Calculated properties

With r2SCAN+D4, we obtain for AlB₂P₂As (space group I4̄m2, tetragonal) a ΔHf of -0.26 eV/atom.

Calculations on AuPdZr₄ (space group I422, tetragonal) with PET-OMAD-S (machine-learned potential) yield an elastic constant C11 of 142.3 GPa, an elastic constant C12 of 122.1 GPa, an elastic constant C13 of 90.16 GPa, an elastic constant C33 of 187.2 GPa and an elastic constant C44 of 31.38 GPa.

With DD-r2SCANH, we obtain for ZnHgCdTe₃ (space group Cm, monoclinic) a computed band gap Eg of 1.21 eV.

Calculations on half-Heusler PtHfGe with PET-OMat-S (machine-learned potential) yield a ΔHf of -0.97 eV/atom.